DFT results

BaPd4In2Sn (R-3m)
functional: DFT-HSE06
computed energy band gap: 0.00 eV

Zn3Mo2O9 (P2_1/m)
functional: DFT-r2SCAN
average volume of zinc atoms by Bader partitioning: 9.7 Å³
average volume of molybdenum atoms by Bader partitioning: 11.4 Å³
average volume of oxygen atoms by Bader partitioning: 16.7 Å³

Y6NiAl2 (P-62m)
functional: DFT-r2SCAN
modulus of the aluminum nuclear quadrupole coupling e²Qq/h: 11.8 MHz
max. NQR freq. (Al): 3.54 MHz

Tl2Ba2O5 (Pnma)
functional: DFT-r2SCAN
band gap pressure coefficient: -72.9 meV/GPa
computed band gap volume deformation potential: 5.75 eV
computed volume deformation potential of the minimum direct band gap: 5.75 eV
bulk modulus B: 78.8 GPa